{"compound": "vanadium(III) nitride", "space_group": "P-6m2, hexagonal", "system": "in the TaN lattice", "method": "GGA-PBEsol", "density of states at the Fermi energy [states/eV per atom]": 0.141}
{"compound": "GePbC", "space_group": "P3m1", "method": "GGA-PBE", "density of states at the Fermi energy [states/eV per atom]": 0.368}
{"compound": "ReWS3Se", "space_group": "P3m1, trigonal", "method": "LDA (VWN)", "density of states at the Fermi energy [states/eV per atom]": 0.516, "largest single-site spin moment (m_max) [μ_B]": 0.300}
{"compound": "Cu3Au-type MnNi3", "system": "-0.5% isotropic strain within the (111) plane", "lab value": "unstrained MnNi3 (Pm-3m): ordered moment 3.18 μB (powder, for Mn, ordered, W = 0.905, neutron diffraction)", "method": "GGA-PBE", "density of states at the Fermi energy [states/eV per atom]": 0.947, "average band velocity magnitude at EF [10⁵ m/s]": 2.542, "spin polarization ratio near the Fermi energy [%]": 4.45, "largest single-site spin moment (m_max) [μ_B]": 2.992}